DFT results

crystal & space group & case & functional & remark & result \\
\hline
polar orthorhombic HfO$_{2}$ & Pca2$_{1}$ & complex formed by a titanium dopant on a hafnium site and an yttrium dopant on a hafnium site, charge 0, spin 1/2, about C1 symmetry, nucleus: O with 1 Ti at 1.88 Å, 1 Hf at 2.22 Å and 1 Y at 2.55 Å, 2.25 Å from the atom with the most spin & r²SCAN on HSE06 geometries & a lower, rearranged state exists; the electron may be partly the host's own; in a test radical the isotropic part was over 25% off the all-electron value & ¹⁷O Fermi contact term -62.9 MHz; axial component of the ¹⁷O hyperfine tensor, (A∥ − A$_{iso}$)/2 -58.2 MHz \\
θ-Al$_{2}$O$_{3}$ & - & complex formed by a gallium dopant on an aluminum site and an aluminum monovacancy, charge -2, spin 1/2, on the Al site with 4 O at a mean 1.77 Å and the Al site with 4 O at a mean 1.77 Å, about C1 symmetry, nucleus: O with 4 Al at 1.80 to 2.07 Å, 2.62 Å from the atom with the most spin & r²SCAN on HSE06 geometries & in a test radical the isotropic part was over 25% off the all-electron value & ¹⁷O Fermi contact term -8.10 MHz; axial component of the ¹⁷O hyperfine tensor, (A∥ − A$_{iso}$)/2 -6.72 MHz \\
monoclinic O$_{2}$Zr & - & complex formed by a hafnium dopant on a zirconium site and a titanium dopant on a zirconium site, charge -1, spin 1/2, about C1 symmetry, nucleus: O with 1 Hf at 2.12 Å, 1 Ti at 2.18 Å and 2 Zr at 2.23 Å, 2.18 Å from the atom with the most spin & DD-PBE0 on HSE06 geometries & - & ¹⁷O Fermi contact term 1.52 MHz; axial component of the ¹⁷O hyperfine tensor, (A∥ − A$_{iso}$)/2 -2.12 MHz; C$_{Q}$(¹⁷O) 0.72 MHz; Voronoi spin population of the atom 0.015 electrons \\